DFT results

* low-density a-InGaZnO₄ (ρ = 4.75 g/cm³), Ga atom (bonded to 4 O at 1.83 to 1.85 Å), defect-free, quenched sample 2: LAK on r²SCAN geometries (remark: such values missed their lab check; a learned potential made the glass) nuclear quadrupole coupling constant C_Q of ⁷¹Ga -11.2 MHz
* amorphous indium-gallium oxide (1:1 In:Ga), Ga atom (bonded to 4 O at 1.81 to 1.88 Å), defect-free, quenched sample 4: LAK on r²SCAN geometries (remark: such values missed their lab check; a learned potential made the glass) nuclear quadrupole coupling constant C_Q of ⁷¹Ga 22.6 MHz
* In-Ga-Zn oxide (amorphous, 2:1:1 metal atomic ratio), Ga atom (bonded to 5 O at 1.86 to 2.11 Å), defect-free, quenched sample 2: HSE06 on r²SCAN geometries (remark: such values missed their lab check; a learned potential made the glass) nuclear quadrupole coupling constant C_Q of ⁷¹Ga -16.0 MHz
* amorphous indium-gallium oxide (1:5 In:Ga), Ga atom (bonded to 4 O at 1.85 to 1.89 Å) (the lower in coupling of 2 such), defect-free, quenched sample 2: r²SCAN with semicore states (remark: such values missed their lab check; a learned potential made the glass) nuclear quadrupole coupling constant C_Q of ⁷¹Ga 12.9 MHz
* amorphous In-Ga oxide (In:Ga = 1:2), Ga atom (bonded to 4 O at 1.81 to 1.89 Å), defect-free, quenched sample 1: HSE06 on r²SCAN geometries (remark: such values missed their lab check; a learned potential made the glass) nuclear quadrupole coupling constant C_Q of ⁷¹Ga -16.4 MHz
* In-Ga-Zn oxide (amorphous, 2:2:1 metal atomic ratio), Ga atom (bonded to 4 O at 1.82 to 1.88 Å), defect-free, quenched sample 2: r2SCAN meta-GGA (remark: such values missed their lab check; a learned potential made the glass) nuclear quadrupole coupling constant C_Q of ⁷¹Ga -13.8 MHz, η (EFG) 0.51
* amorphous Ga2O3, Ga atom (neighbours O at 1.89, 1.92, 2.01 and 2.07 Å; H at 1.57 Å; nearest metal Ga at 2.92 Å; 1.57 Å from the defect) at an O vacancy holding one H (charge -1; as H on metal; the missing O was bonded to 3 Ga; nearest metals Ga at 1.7 Å, Ga at 1.9 Å, Ga at 2.2 Å, Ga at 2.7 Å and Ga at 3.2 Å): r2SCAN meta-GGA (remark: such values missed their lab check; a learned potential made the glass; metals trap two of the electrons, and in HSE06 such forms are almost never as stable as charge +1) nuclear quadrupole coupling constant C_Q of ⁷¹Ga -26.4 MHz, η (EFG) 0.26
* In-Ga-Zn oxide (amorphous, 2:1:2 metal atomic ratio), Ga atom (bonded to 5 O; 3.41 Å from the defect) at interstitial H (charge -1; as H on metal; nearest metals Zn at 1.8 Å, In at 1.9 Å, Zn at 2.4 Å, In at 3.3 Å and Zn at 3.4 Å): HSE06 on r²SCAN geometries (remark: such values missed their lab check; a learned potential made the glass; usually not the lowest form at this charge) nuclear quadrupole coupling constant C_Q of ⁷¹Ga 15.7 MHz
* In-Ga-Zn oxide (amorphous, 1:3:2 metal atomic ratio), Ga atom (bonded to 4 O; 3.64 Å from the defect) at interstitial H (charge -1; as H on metal; nearest metals Zn at 1.8 Å, In at 1.8 Å, Ga at 2.6 Å, Zn at 2.9 Å and Zn at 3.0 Å): HSE06 on r²SCAN geometries (remark: such values missed their lab check; a learned potential made the glass; usually not the lowest form at this charge) nuclear quadrupole coupling constant C_Q of ⁷¹Ga 16.0 MHz
* In-Ga-Zn oxide (amorphous, 3:1:2 metal atomic ratio), Ga atom (bonded to 4 O; 2.43 Å from the defect) at interstitial H (charge +1; as a hydroxyl; nearest metals Ga at 2.4 Å, In at 2.6 Å, In at 2.6 Å, Zn at 2.7 Å and In at 2.8 Å): LAK on r²SCAN geometries (remark: such values missed their lab check; a learned potential made the glass) nuclear quadrupole coupling constant C_Q of ⁷¹Ga -10.1 MHz
* amorphous Ga-Zn oxide (Ga:Zn = 1:5), Ga atom (bonded to 4 O; 2.66 Å from the defect) at an O vacancy (charge +2; the missing O was bonded to 1 Ga and 3 Zn; nearest metals Zn at 2.3 Å, Zn at 2.4 Å, Ga at 2.7 Å, Zn at 2.7 Å and Zn at 3.2 Å): LAK on r²SCAN geometries (remark: such values missed their lab check; a learned potential made the glass) nuclear quadrupole coupling constant C_Q of ⁷¹Ga 22.4 MHz
* amorphous gallium-zinc oxide (1:1 Ga:Zn), Ga atom (bonded to 4 O; 3.29 Å from the defect) at an O vacancy holding one H (charge -1; as H on metal; the missing O was bonded to 1 Ga and 3 Zn; nearest metals Ga at 1.5 Å, Zn at 1.7 Å, Zn at 1.8 Å, Zn at 2.0 Å and Ga at 3.3 Å): LAK on r²SCAN geometries (remark: such values missed their lab check; a learned potential made the glass; metals trap two of the electrons, and in HSE06 such forms are almost never as stable as charge +1) nuclear quadrupole coupling constant C_Q of ⁷¹Ga -25.0 MHz
* amorphous gallium-zinc oxide (5:1 Ga:Zn), Ga atom (bonded to 4 O; 3.93 Å from the defect) at an O vacancy (charge 0; the missing O was bonded to 3 Ga; nearest metals Ga at 1.6 Å, Ga at 1.6 Å, Ga at 2.3 Å, Ga at 3.3 Å and Ga at 3.7 Å): HSE06 on r²SCAN geometries (remark: such values missed their lab check; a learned potential made the glass) nuclear quadrupole coupling constant C_Q of ⁷¹Ga 17.1 MHz
* In-Ga-Zn oxide (amorphous, 3:1:1 metal atomic ratio), Ga atom (bonded to 4 O; 3.86 Å from the defect) at an O vacancy holding one H (charge -1; as H on metal; the missing O was bonded to 3 In and 1 Ga; nearest metals Ga at 1.4 Å, In at 2.0 Å, In at 2.5 Å, In at 3.6 Å and Ga at 3.9 Å): LAK on r²SCAN geometries (remark: such values missed their lab check; a learned potential made the glass; metals trap two of the electrons, and in HSE06 such forms are almost never as stable as charge +1) nuclear quadrupole coupling constant C_Q of ⁷¹Ga 9.3 MHz
* In-Ga-Zn oxide (amorphous, 1:2:1 metal atomic ratio), Ga atom (bonded to 5 O at 1.82 to 2.18 Å), defect-free, quenched sample 2: r2SCAN meta-GGA (remark: such values missed their lab check; a learned potential made the glass) nuclear quadrupole coupling constant C_Q of ⁷¹Ga -30.1 MHz, η (EFG) 0.54
* amorphous In-Ga-Zn oxide (In:Ga:Zn = 1:3:6), Ga atom (bonded to 4 O; 3.05 Å from the defect) at an O vacancy (charge 0; the missing O was bonded to 1 Ga and 3 Zn; nearest metals Zn at 2.1 Å, Zn at 2.1 Å, Zn at 2.5 Å, Ga at 2.6 Å and Ga at 3.1 Å): LAK on r²SCAN geometries (remark: such values missed their lab check; a learned potential made the glass) nuclear quadrupole coupling constant C_Q of ⁷¹Ga 23.8 MHz